Simulation summary

DFT-LDA predicts that Mn2TiB4 in Immm, orthorhombic has a DOS within ~0.2 eV of EF of 0.535 states/eV per atom, a spin polarisation near the Fermi level of 34.60 % and a max. atomic spin moment ms of 1.837 Bohr magnetons.